According to r2SCANh, Ta₂MgBa₃O₉ [No. 164] has a calculated band gap of 4.7 eV. According to Meep, on r2SCAN with the gap of HSE06, GaIn₃O₆ [No. 148] has an efficiency of a flat lens's zone at 365 nm of 67.1 %. According to Boltzmann equation in r2SCAN+U, with Li's mass set to 1.5, Mn₃Li₄O₈ [No. 166] (temperature: 300, mass of: Li, mass: 1.5) (remark: without scattering by spins) has a mean lattice thermal conductivity at 300 K by the Boltzmann equation in r2SCAN+U, with one element's mass changed of 27.36 W/(m K), a lattice thermal conductivity in its best direction at 300 K by the Boltzmann equation in r2SCAN+U, with one element's mass changed of 34.61 W/(m K), a lattice thermal conductivity in its worst direction at 300 K by the Boltzmann equation in r2SCAN+U, with one element's mass changed of 12.85 W/(m K), a ratio of the best direction's lattice thermal conductivity to the worst's at 300 K by the Boltzmann equation in r2SCAN+U, with one element's mass changed of 2.69, a mean lattice thermal conductivity with one isotope of each element at 300 K by the Boltzmann equation in r2SCAN+U, with one element's mass changed of 27.40 W/(m K) and a lattice thermal conductivity along a at 300 K by the Boltzmann equation in r2SCAN+U, with one element's mass changed of 34.61 W/(m K). At the r²SCAN level, Lu2Au2In [P4/mbm] shows a formation energy of -0.9 eV per atom. At the r2SCAN+rVV10 level, the (1 1 0) surface plane of As₄S₄ [No. 15] shows an ionization potential of 5.8 eV. At the r2SCAN, from the optical spectrum level, antiperovskite AuCa₃N shows a plasma energy of the free electrons of 3.50 eV. According to r²SCAN, IrCo₅ [No. 189] has a largest atomic moment of 1.97 μB, a magnetisation of 1.66 T, a size of the spin polarisation at Fermi level of 64 % and a lead of parallel spins over the best other order of 137 meV per magnetic atom. According to PBEsol with the coupling to phonons, RuTcZr₂ [No. 225] has a Sommerfeld coefficient γ of 4.80 mJ/(mol K²).